Within HSE06+D3, ordered ZnSn0.5Ge0.5S3 (R3) is found to have an energy of mixing from ZnGeS3 and ZnSnS3 in the R-3 structure of 7.166 meV/atom.